Computed values

crystal, space group, functional, result
SrVHO2, P4/mmm, r2SCAN with spin–orbit coupling, "orbital moments (spins along c, V) -0.002 μB; orbital moments (spins along a, V) -0.032 μB"
NaAgPdF6, P-31c, r2SCAN meta-GGA, distance to the next valence band 0.00 eV